{"compound": "HNMe2 adsorbed on bare Cu(111)", "system": "coverage 1.14 per nm², intact", "method": "vdW-DF2", "shortest bond length between an N atom of the adsorbate and an Cu atom of the surface [Å]": 2.28}